{"formula": "PdCr2Te4", "sg": "C2/m", "xc": "PBEsol+DMFT", "remark": "not the ground state", "computed band gap [eV]": 0.00}
{"formula": "Cd4Sn2S3Te3", "sg": "P3m1, #156", "case": "in the unit cell of Pb4Sn2S3Te3", "xc": "HSE06 hybrid DFT", "remark": "doubtful: a control may not isolate what it is meant to, or may not be quite as described", "computed band gap [eV]": 0.27}